formula  symmetry  system  theory  remark  result
diamond-cubic Ge  Fd-3m  S on Ge's site next to a vacancy of Ge, at the measured lattice, charge +1, spin 1/2, about Cs symmetry, nucleus: S with 3 Ge at 2.41 Å, part of the defect, 3.95 Å from the atom with the most spin  DFT-HSE06  probably depends on the cell's size; sensitive to the k-mesh; the isotropic part lacks core polarization  isotropic ³³S hyperfine coupling a -0.96 MHz; axial ³³S hyperfine coupling b (A∥ = a + 2b) 0.13 MHz
gas-phase dissociative electron attachment e⁻ + YCl2(NMe2) → YCl(NMe2)⁻ + Cl  -  -  CCSD(T)//ωB97X-D3(BJ)  not checked against measurements  thermochemical threshold energy at 0 K 4.16 eV